crystal & symmetry & system & functional & atomic volume [Å^3/atom] \\
\hline
NaSrAt3 & P63/mmc & at 3 GPa & DFT (r2SCAN) & 44 \\